DFT results

Ga6ScLa in P4/mmm, no. 123; r²SCAN+SOC; DOS within ~0.4 eV of EF: 0.415 states/eV per atom
MgCd4Se5 in I-4; r2SCAN meta-GGA; lattice constant a: 9.635 angstrom; cell length c: 6.096 angstrom
AsP3 in Pm, no. 6, 2D form, thickness of 2 layers; HSE12; theoretical Eg (direct): 2.139 eV
lithium thioantimonite (Li3SbS3) in R-3, no. 148, substitutional Si on the Sb site, site fraction 1/4; AM05; cell spin magnetic moment: 1 μ_B; highest spin moment of any atom: 0.204 μ_B
NiFe4 (10-11) in R-3m, no. 166, film 8.4 angstroms in thickness; r2SCAN meta-GGA; DOS within ~0.2 eV of EF: 0.864 states/eV per atom; spin polarisation of the electronic states near the Fermi level: -67.25 %; highest spin moment of any atom: 3.112 μ_B
GeSi4 in I-4m2, neutral Si vacancy (site 2 of 5), 50-atom cell, Si-rich; DFT-LDA (remark: doubtful: it includes the strain energy of another functional's geometry); defect formation enthalpy ΔHf: 3.94 eV
Ta4Co2PdSe12, neutral Se-site vacancy (site 6 of 6) in a sheet, simulation box of 38 atoms; TM; electron affinity (EA): 5.17 eV
MoLa2O6 in P2_1/c, no. 14, neutral La self-interstitial, pure-element reservoirs, 36-atom supercell; r²SCAN+rVV10 (remark: doubtful: it includes the strain energy of another functional's geometry); defect formation enthalpy ΔHf: -3.94 eV
NiPt2Y3 in P2_1/m, no. 11, neutral Y-site vacancy (next to 2 Ni and 5 Pt), pure-element reservoirs, 24-atom supercell; r²SCAN+rVV10; defect formation enthalpy ΔHf: 3.98 eV
NiTi4Zr3Si8 in Pm, no. 6; r2SCAN meta-GGA; DOS within ~0.4 eV of EF: 0.445 states/eV per atom
MoW3S5Te3 in Pm, no. 6, neutral S-site vacancy (site 2 of 5), simulation box of 24 atoms; r²SCAN+rVV10 (remark: doubtful); cell spin magnetic moment: 0.225 μ_B; highest spin moment of any atom: 0.125 μ_B
GaCo4Se8 in I-4m2, no. 119, substitutional S on the Se site (4-fold site), site fraction 1/16; r²SCAN+rVV10; DOS within ~0.4 eV of EF: 0.499 states/eV per atom
Ba5SSe4 in Immm, (100) surface, 9.2 Å film; HISS; ionization potential (IP): 4.71 eV
GdAuCu4 in F-43m, neutral Cu-on-Au antisite, 24-atom cell, from the pure elements; PET-OMat-S (machine-learned potential); defect formation enthalpy ΔHf: 1.01 eV
Sn2Cd3MgO6 in Pm, no. 6, neutral Cd on the Sn site (site 2 of 2), pure-element reservoirs, 24-atom supercell; BLYP+D3 (remark: doubtful: it includes the strain energy of another functional's geometry); defect formation enthalpy ΔHf: 1.19 eV
GaRh3La2Si4 in P-4m2, no. 115, neutral Rh-site vacancy (5-fold site), simulation box of 30 atoms; TM; DOS within ~0.4 eV of EF: 0.502 states/eV per atom